Calculated properties

Within r2SCAN+rVV10, AgAlSiTe4 in I-4 is found to have a ρ_calc of 5.26 g/cm3, an E_compound − E_competing phases of -7 meV atom⁻¹ and an E_coh of 3.38 eV atom⁻¹.

In the lab, Cu2ZnSiTe4 (I-42m) shows a density of 5.77 g/cm³ (stannite, 300 K, X-ray). stannite-type Cu2ZnSiTe4 was studied in r²SCAN, where its ρ_calc equals 5.71 g/cm3 and its E_coh equals 3.11 eV atom⁻¹.

YZnSn2 in P4/nmm was studied in r²SCAN, where its ρ_calc equals 7.00 g/cm3, its E_compound − E_competing phases equals 32 meV atom⁻¹, its E_coh equals 3.51 eV atom⁻¹ and its density of states at the Fermi energy equals 0.39 per eV per atom.

SrTa2Ir2 in I4/mmm was studied in r²SCAN, where its ρ_calc equals 13.01 g/cm3, its E_compound − E_competing phases equals -10 meV atom⁻¹, its E_coh equals 6.93 eV atom⁻¹ and its density of states at the Fermi energy equals 0.56 per eV per atom.

YNbO2(TeO3)2 in Cmce was studied in r²SCAN, where its ρ_calc equals 5.60 g/cm3, its E_compound − E_competing phases equals -15 meV atom⁻¹ and its E_coh equals 5.43 eV atom⁻¹.

Experiment gives PbSnF4 (P4/nmm) a density of 6.57 g/cm³ (tetragonal, X-ray density). α-PbSnF4 was studied in rev-vdW-DF2, where its ρ_calc equals 6.77 g/cm3 and its E_compound − E_competing phases equals 12 meV atom⁻¹.

Within r²SCAN, Sr2HfS4 in Pbca is found to have a ρ_calc of 4.40 g/cm3, an E_compound − E_competing phases of 48 meV atom⁻¹ and an E_coh of 5.26 eV atom⁻¹.

Within r²SCAN, WPt8 in I4/mmm is found to have a ρ_calc of 21.08 g/cm3, an E_compound − E_competing phases of -55 meV atom⁻¹, an E_coh of 6.12 eV atom⁻¹ and a density of states at the Fermi energy of 0.85 per eV per atom.

V2Cr2C3 in C2/m was studied in r²SCAN, where its ρ_calc equals 5.84 g/cm3, its E_compound − E_competing phases equals 37 meV atom⁻¹, its E_coh equals 5.91 eV atom⁻¹ and its density of states at the Fermi energy equals 0.64 per eV per atom.

Within r2SCAN+U, Cr3(PO4)2 in P21/c is found to have a ρ_calc of 3.75 g/cm3 and an E_compound − E_competing phases of 41 meV atom⁻¹.

Within r2SCAN+rVV10, NaSnN in P63mc is found to have a ρ_calc of 5.01 g/cm3, an E_compound − E_competing phases of -18 meV atom⁻¹ and an E_coh of 3.36 eV atom⁻¹.

Within r²SCAN, LiTa3O8 in P2 is found to have a ρ_calc of 8.23 g/cm3, an E_compound − E_competing phases of 20 meV atom⁻¹ and an E_coh of 7.03 eV atom⁻¹.

Within r²SCAN, Pt8Ga7Sn8Sb in F-43m is found to have a ρ_calc of 10.62 g/cm3, an E_compound − E_competing phases of 19 meV atom⁻¹, an E_coh of 4.43 eV atom⁻¹ and a density of states at the Fermi energy of 0.25 per eV per atom.

Within r²SCAN, CaLaCo4As4 in P4/mmm is found to have a ρ_calc of 7.07 g/cm3, an E_compound − E_competing phases of 33 meV atom⁻¹, an E_coh of 4.32 eV atom⁻¹ and a density of states at the Fermi energy of 0.49 per eV per atom.

Within B3LYP, LaLu7Bi8O32 in I4 is found to have a ρ_calc of 9.26 g/cm3 and an E_compound − E_competing phases of 64 meV atom⁻¹.

InGaTe3 in Cc was studied in r²SCAN, where its ρ_calc equals 5.43 g/cm3, its E_compound − E_competing phases equals 3 meV atom⁻¹ and its E_coh equals 2.83 eV atom⁻¹.